Calculated properties

| Formula | System | Method | Remark | Binding energy (positive if bound) relative to a free F atom (Fermi level at the VBM of amorphous InGaZnO4) [eV] | Binding energy (positive if bound) relative to a free F atom (Fermi level at mid-gap of amorphous InGaZnO4) [eV] | Binding energy (positive if bound) relative to a free F atom (Fermi level at the CBM of amorphous InGaZnO4) [eV] |
|---|---|---|---|---|---|---|
| Al replacing Ga, with added F, close to the interface of the a-SiO2/a-InGaZnO4 heterostructure, model no. 2 | 4.1 Å into the a-InGaZnO4 from interface 1 | DFT-r2SCAN | one site in one model; includes a wider rearrangement of the stack; not checked against measurements | 2.51 | 2.86 | 3.62 |